Computed values

DFT-r2SCAN run on Y2Sc3Ru2 in C2/m finished: Re εr at 633 nm wavelength = 3.5, imaginary permittivity ε″ at 633 nm = 21